DFT results

ordered Na$_{1.5}$Li$_{0.5}$CeO$_{3}$ in C2/m, monoclinic by r2SCAN with spin–orbit coupling → hole-band spin splitting 0.00 meV, spin-splitting parameter α of the valence band 0.00 eV Å, spin-splitting energy ΔE (CB) 0.00 meV, spin-splitting strength α in the conduction band 0.00 eV Å
CaZr$_{2}$F$_{10}$ in C2/c, monoclinic by r2SCAN with spin–orbit coupling → hole-band spin splitting 0.00 meV, spin-splitting parameter α of the valence band 0.00 eV Å, spin-splitting energy ΔE (CB) 0.00 meV, spin-splitting strength α in the conduction band 0.00 eV Å
Zn$_{2}$(HPO$_{3}$)$_{2}$·5H$_{2}$O in P$\bar{1}$, triclinic by r2SCAN with spin–orbit coupling → hole-band spin splitting 0.00 meV, spin-splitting parameter α of the valence band 0.00 eV Å, spin-splitting energy ΔE (CB) 0.00 meV, spin-splitting strength α in the conduction band 0.00 eV Å
C3H7ClFN in P21/c by r2SCAN with spin–orbit coupling → hole-band spin splitting 0.00 meV, spin-splitting parameter α of the valence band 0.00 eV Å, spin-splitting energy ΔE (CB) 0.00 meV, spin-splitting strength α in the conduction band 0.00 eV Å
CuBeGaSe$_{3}$ in Cm, monoclinic by r2SCAN with spin–orbit coupling → hole-band spin splitting 0.00 meV, spin-splitting energy ΔE (CB) 0.00 meV, spin-splitting strength α in the conduction band 0.12 eV Å
K4Zn3SnF12 in Im-3m by r2SCAN with spin–orbit coupling → hole-band spin splitting 0.00 meV, spin-splitting parameter α of the valence band 0.00 eV Å, spin-splitting energy ΔE (CB) 0.00 meV, spin-splitting strength α in the conduction band 0.00 eV Å
LaSnF7 in P21/c by r2SCAN with spin–orbit coupling → hole-band spin splitting 0.00 meV, spin-splitting parameter α of the valence band 0.00 eV Å, spin-splitting energy ΔE (CB) 0.00 meV, spin-splitting strength α in the conduction band 0.00 eV Å
Cs$_{2}$TiTeS$_{2}$ in Cmcm, orthorhombic by r2SCAN with spin–orbit coupling → hole-band spin splitting 0.00 meV, spin-splitting parameter α of the valence band 0.00 eV Å, spin-splitting energy ΔE (CB) 0.00 meV, spin-splitting strength α in the conduction band 0.00 eV Å
Y3(SeO3)4F in P63 by r2SCAN with spin–orbit coupling → hole-band spin splitting 6 meV, spin-splitting energy ΔE (CB) 6 meV, spin-splitting strength α in the conduction band 0.09 eV Å
Na$_{6}$CdBr$_{2}$Cl$_{6}$ in Fm$\bar{3}$m, cubic by r2SCAN with spin–orbit coupling → hole-band spin splitting 0.00 meV, spin-splitting parameter α of the valence band 0.00 eV Å, spin-splitting energy ΔE (CB) 0.00 meV, spin-splitting strength α in the conduction band 0.00 eV Å
KZrF$_{5}$·H$_{2}$O in P2$_{1}$/c, monoclinic by r2SCAN with spin–orbit coupling → hole-band spin splitting 0.00 meV, spin-splitting parameter α of the valence band 0.00 eV Å, spin-splitting energy ΔE (CB) 0.00 meV, spin-splitting strength α in the conduction band 0.00 eV Å
CsHP$_{2}$O$_{6}$ in P$\bar{1}$, triclinic by r2SCAN with spin–orbit coupling → hole-band spin splitting 0.00 meV, spin-splitting parameter α of the valence band 0.00 eV Å, spin-splitting energy ΔE (CB) 0.00 meV, spin-splitting strength α in the conduction band 0.00 eV Å
KTlSr2Br6 in R3 by r2SCAN with spin–orbit coupling → hole-band spin splitting 13 meV, spin-splitting parameter α of the valence band 0.10 eV Å, spin-splitting energy ΔE (CB) 33 meV, spin-splitting strength α in the conduction band 0.26 eV Å
dimagnesium cobalt pentahydride (Mg$_{2}$CoH$_{5}$) in P4/nmm, tetragonal by r2SCAN with spin–orbit coupling → hole-band spin splitting 0.00 meV, spin-splitting parameter α of the valence band 0.00 eV Å, spin-splitting energy ΔE (CB) 0.00 meV, spin-splitting strength α in the conduction band 0.00 eV Å
La$_{3}$In$_{2}$Ga$_{3}$O$_{12}$ in Ia$\bar{3}$d, cubic by r2SCAN with spin–orbit coupling → hole-band spin splitting 0.00 meV, spin-splitting parameter α of the valence band 0.00 eV Å, spin-splitting energy ΔE (CB) 0.00 meV, spin-splitting strength α in the conduction band 0.00 eV Å
CaBi$_{2}$O$_{4}$ in C2/c, monoclinic by r2SCAN with spin–orbit coupling → hole-band spin splitting 0.00 meV, spin-splitting parameter α of the valence band 0.00 eV Å, spin-splitting energy ΔE (CB) 0.00 meV, spin-splitting strength α in the conduction band 0.00 eV Å